Cs2La2PaS6 [C2/m] / r²SCAN+rVV10 / conduction-band density-of-states effective mass: 1.5 m₀ / effective density of states in the conduction band at 300 K: 4.7e+19 cm⁻³ / splitting between the lowest CB and the next like-spin CB: 0.00 eV / separation between the spin-up and spin-down conduction band minima: 0.07 eV / valence band DOS mass: 10 m₀ / NV (300 K): 8.3e+20 cm⁻³